Calculated properties

Measurements on ZnS (phase not stated) find an ionisation energy of 7.5 eV. At the GGA-PBE level, 9R-zinc(II) sulfide (112̄0) (7.7 Å thick layer) shows a VBM depth below vacuum of 6.18 eV.
In the lab, GaN (P63mc) shows an ionisation energy of 7.5 eV (p-type; sum of electron affinity and band gap). At the GGA-PBE level, wurtzite gallium(III) nitride (101̄0) (8.4 Å thick layer) shows a VBM depth below vacuum of 5.65 eV.
According to GGA-PBE, the (001) surface of Na4SnS4 (P-421c) (14.0 Å film) has a VBM depth below vacuum of 5.88 eV.
At the GGA-PBEsol level, Ga₂InSb₃ (112̄0) (P3m1, #156) (4.4 Å thick layer) shows a VBM depth below vacuum of 4.86 eV.
According to HSEsol, ordered CdSe₀.₅Te₀.₅ (112̄0) (P3m1, #156) (6.6 Å thick layer) has a VBM depth below vacuum of 6.16 eV.
At the HSE06@PBE level, CdSb-type zinc monoarsenide (0 1 0) (11.0 Å thick layer) shows a VBM depth below vacuum of 5.16 eV.
At the HSE level, a 2D form of indium(II) sulfide shows a VBM depth below vacuum of 6.89 eV.
According to HSE06@PBE, ZnSiS₃ (0 1 0) (Cc, #9) (11.1 Å thick layer) has a VBM depth below vacuum of 6.71 eV.